## tetragonal Ba2RuTaO6 in P4/mmm, #123, +3% (001) biaxial strain
DFT-PBE results
net spin moment: 0.13 μ_B/atom

## LiLa2RuO6 in P21/c, -1.5% biaxial strain in the (010) plane
HSE06@PBE results
net spin moment: 0.30 μ_B/atom

## tetragonal LaMnAl2 in P4/mmm, #123
LAK results
net spin moment: 0.80 μ_B/atom

## rhombohedral TiBiSc2O6 in R32, #155, under 6 GPa
AM05+U results
net spin moment: 0.08 μ_B/atom

## monoclinic AgMnAsS3 in Cc, #9
DFT-PBE results
remark: not the ground state
net spin moment: 0.83 μ_B/atom

## tetragonal TiCo2Ni in P4/mmm, #123, +1.6% biaxial strain in (100), no Poisson relaxation
DFT-PBEsol results
net spin moment: 0.43 μ_B/atom

## orthorhombic CoCuAl in Imma, #74
DFT-r2SCAN results
net spin moment: 0.37 μ_B/atom

## monoclinic Ag2Ti8CrO19 in C2/m, #12
PBE+U results
net spin moment: 0.07 μ_B/atom

## tetragonal Cs2NiO2 in I4/mmm, #139, -2.4% biaxial strain in (001), no Poisson relaxation
DFT-PBEsol results
net spin moment: 0.40 μ_B/atom

## tetragonal Bi2FeAlO6 in P4/mmm, #123
DFT-PBE results
net spin moment: 0.13 μ_B/atom

## orthorhombic Mg3FeSi2O8 in Pmc2_1, #26, +1% (001) biaxial strain
DFT-r2SCAN results
net spin moment: 0.29 μ_B/atom

## tetragonal RuFe2Pd in P4/mmm, #123, under 8 GPa
DFT-PBE results
remark: doubtful
net spin moment: 0.00 μ_B/atom